{"formula": "Br-substituted a-HfO2 that started with 6.7 OH per nm², with 3.3 Br per nm² replacing OH", "case": "recoil ejection of Br from the surface, kick along the outward normal to the Br atom, which has 2 Br-Hf bonds to the surface and lies 2.00 Å below the highest atom, 1.19 nm² cell at 0 K, one trajectory after a recoil of 6.526 eV", "xc": "r²SCAN molecular dynamics", "remark": "a learned potential made the glass", "peak retarding force on the recoiling bromine atom [eV/Å]": 2.13, "outward normal displacement of Br at peak force [Å]": 0.68, "exit angle relative to the surface normal as the bromine breaks free [deg]": 7, "lateral kinetic energy of the Br atom as it clears the surface [eV]": 0.03, "substrate kinetic energy as the bromine atom escapes from the surface [eV]": 0.20, "greatest atomic displacement in the substrate at the instant the recoiling Br escapes [Å]": 0.65}